the C40 VSi2(0001) / 7 atomic planes of N-terminated rock-salt TiN(111) / C40 VSi2(0001) junction (stacking sequence from the bottom, 3:7:3 surface-cell match, coherency strain at most 0.6%, relative azimuthal rotation of close-packed rows between neighbours 18° then 18°) was studied in PBEsol + Landauer transport (remark: the same calculation in r2SCAN missed its lab check on sharp joins of pure metals; an idealized interface; its magnetic state is unsure; a lower structure may exist), where its specific resistance equals 5.32 fΩ m², its mean electron reflection probability equals 69.7 % and its Landauer conductance per area equals 0.1310 ×10¹⁵ S/m². Within PBEsol + Landauer transport, the Σ43 (761)[-111] symmetric tilt grain boundary in bcc Mo (remark: the same calculation in r2SCAN missed its lab check) is found to have a specific resistance of 0.596 fΩ m², a mean electron reflection probability of 42.0 % and a Landauer conductance per area of 0.7034 ×10¹⁵ S/m².